First-principles data

r²SCAN+rVV10 gives Cs₂Y₂PaS₆ (C2/m) an electron DOS effective mass of 1.5 m_e, a N_c at 300 K of 4.8e+19 per cm³, an energy distance to the next-lowest conduction band with the same spin orientation of 0.08 eV, an E_CBM(opposite spin) − E_CBM of 0.09 eV, a valence band DOS mass of 11 m_e and a hole effective density of states (Nv) at 300 K of 9.3e+20 per cm³.